| Compound | Theory | Energy of the triplet relative to the singlet [kJ/mol] |
|---|---|---|
| gaseous Mo(N(CH3)2)3(SiHCl2) | ωB97M-V//ωB97X-D3(BJ) | 5.2 |
| gaseous MoCpBr(CO)2 | PBE0-D3(BJ)//ωB97X-D3(BJ) | 7.2 |